Calculated properties

When CHCO* → CHC* + O* on Ru(0001) is calculated with optB88-vdW//rev-vdW-DF2 (remark: not checked against measurements), the reaction energy with each species adsorbed separately is -0.85 eV.